Q: What does DFT-r2SCAN give for Gd$_{2}$MgGa$_{2}$ (P4/mbm)?
A: The magnetic moment is 0.0 μB/atom.

Task: estimate the DFT-PBE result for BaCuGe (P6$_{3}$/mmc).
Answer: magnetic moment 0.0 μB/atom